First-principles data

When WN₂ in P-6m2, no. 187 ((10-10) biaxial strain, ε = -2.4%) is calculated with N12-SX, the theoretical bandgap is 1.63 eV.
As measured, ZrO2 (phase not stated) at ambient pressure has a band gap of 5.8 eV. When anatase-type ZrO₂ (pressurized to 8 GPa) is calculated with DD-RSH-CAM, the theoretical bandgap is 7.00 eV.
When SnAs₂Se₄ in R-3m, no. 166 is calculated with GW (G0W0@r2SCAN), the theoretical bandgap is 0.58 eV.
When ScIn₂AuO₆ in P-1, no. 2 is calculated with r2SCAN0+SOC, the theoretical bandgap is 4.55 eV.
We ran mBEEF on LiPbBi in P4/nmm, no. 129 (lattice fixed to that of LiPbSb) and found that its theoretical bandgap is 0.00 eV.
When Ba₂AuSb in R-3m, no. 166 is calculated with DD-r2SCANH, the theoretical bandgap is 1.06 eV.
When chalcopyrite MgSnAs₂ is calculated with HISS+SOC, the theoretical bandgap is 1.59 eV.
When BaSrZnTeO₆ in Cm, no. 8 is calculated with HSE, the theoretical bandgap is 2.96 eV.
When Ge3S2Se2Te2 in P3m1 (on the lattice of Sn3S2Se2Te2) is calculated with r2SCAN+rVV10, the theoretical bandgap is 0.00 eV.
We ran DD-r2SCANH on RbAg2CuS2 in I4/mmm and found that its theoretical bandgap is 1.77 eV.
We ran LDA on YAuInGa4 in P4/mmm and found that its theoretical bandgap is 0.00 eV.
When Ba₂CN₂Br₂ in C2/m, no. 12 is calculated with DD-RSH-CAM, the theoretical bandgap is 6.42 eV.